* 4H-SiC, As_Si–N_C pair, 4H polytype, charge +1, spin 1/2, on the hexagonal site of C and the quasi-cubic site of Si, about Cs symmetry, nucleus: C with 4 Si at 1.86 to 1.90 Å, 4.67 Å from the atom with the most spin, mean of 2 alike: DD-PBE0 on HSE06 geometries isotropic ¹³C hyperfine coupling a 14.7 MHz, axial ¹³C hyperfine coupling b (A∥ = a + 2b) 1.07 MHz, net spin on the atom (in its Voronoi cell) 0.013 electrons